Simulation summary

At the an optimally tuned hybrid (PBE-based) level, Bi2GeO5 (Cmc2_1, No. 36) shows a tuned short-range exact-exchange mixing parameter of 25.1 % and a position variance ⟨r²⟩ − ⟨r⟩² of the tuning Wannier function of 1.03 Å².
According to an optimally tuned hybrid (PBE-based), body-centered cubic Ag3PO4 has a tuned short-range exact-exchange mixing parameter of 40.0 % and a position variance ⟨r²⟩ − ⟨r⟩² of the tuning Wannier function of 0.94 Å².
According to an optimally tuned hybrid (PBE-based), Al2TeSe2 (I41md) has a tuned short-range exact-exchange mixing parameter of 41.3 % and a position variance ⟨r²⟩ − ⟨r⟩² of the tuning Wannier function of 2.90 Å².
At the an optimally tuned hybrid (PBE-based) level, the zinc beryllium selenide Zn3BeSe4 (I-42m, No. 121) shows a tuned short-range exact-exchange mixing parameter of 34.9 % and a position variance ⟨r²⟩ − ⟨r⟩² of the tuning Wannier function of 2.81 Å².